interstitial Mg in amorphous CaMgSi<sub>2</sub>O<sub>6</sub> (charge +1, mean over cells' lowest sites) was studied in DFT (r2SCAN) (remark: this method missed its lab check; a learned potential made the glass; charge or spin leaves the guest in some cells), where its nearest-neighbor distance of Mg equals 1.98 Å.